Crystal; Symmetry; Case; Functional; Average nearest-neighbor distance ⟨dNN⟩ [Å]; Slab thickness between the outermost nuclei [Å]; Minimum nearest-neighbour distance [Å]
AuIn4Pd(1 0 1) slab; P4/mmm; d_slab = 14.9 Å; DFT-r2SCAN; 2.771; 13.09; 2.733